First-principles data

SrAu₅ (P6/mmm, #191), +1.5% uniaxial strain along [0001] / WC / average DOS within approximately ±0.2 eV of the Fermi level 0.319 states/eV per atom
NaCl-type lithium hydride / HSE06@PBE / computed lowest direct band-gap energy E_dir 3.973 eV
cubic perovskite PTO, started as Pmmm / LAK (remark: doubtful: it includes the strain energy of another functional's geometry) / heat of formation -2.6 eV per atom [lab value: PbTiO3 (distorted CaTiO3 type, P4mm): formation enthalpy -286.5 kcal/mol, or -2.485 eV/atom (298 K)]
Ag₂BrI (C2/m, #12), +3.6% shear strain between [010] and [100] / GFN1-xTB (tight binding) / computed lowest direct band-gap energy E_dir 1.654 eV
CdMgSTe (R3m, #160) / TPSS / hole eff. mass (directional harmonic avg.) 0.288 m0
silicon-II, +4.5% uniaxial strain along [110] / PBE+D3 / average DOS within approximately ±0.2 eV of the Fermi level 0.366 states/eV per atom / ⟨v_F⟩ 12.88 10⁵ m/s / total energy per atom referenced to zero strain 13.83 meV/atom / uniaxial stress (+ tensile, − compressive) 6.058 GPa
barium iron niobate (I4/mmm, #139) / GGA-PBEsol / ρ 6.580 g cm⁻³ / mean NN distance 2.168 Å
Mg7Al (P-6m2) / GGA-PBEsol (remark: doubtful: the k-mesh, or the interpolation on it, may be too coarse) / lattice parameter a 6.306 Å / unit cell dimension c 5.008 Å